Calculated properties

r2SCAN+rVV10 predicts that the (001) CsYZn2Se4 surface in No. 12 has a VBM depth below vacuum of 3.61 eV.
r2SCAN+rVV10 gives the (010) CsBaInSe3 surface in No. 63 a VBM depth below vacuum of 3.65 eV.
r2SCAN meta-GGA gives the (100) PON surface in No. 24 a VBM depth below vacuum of 8.71 eV.
r2SCAN meta-GGA predicts that the (011) surface of HfNF in Fddd has a VBM depth below vacuum of 6.39 eV.
r2SCAN+rVV10 gives the (100) SiO2 surface in No. 12 a VBM depth below vacuum of 6.77 eV. Experimentally, SiO2 (amorphous) has an ionisation energy of 9.4 eV.
r2SCAN meta-GGA gives the (100) surface of ZnCo2O4 in Fd-3m (no spin) a VBM depth below vacuum of 5.11 eV.
r2SCAN+rVV10 gives the (001) PtInCl7 surface in No. 21 a VBM depth below vacuum of 7.92 eV.
r2SCAN+rVV10 gives the (001) LuSeF surface in No. 59 a VBM depth below vacuum of 5.15 eV.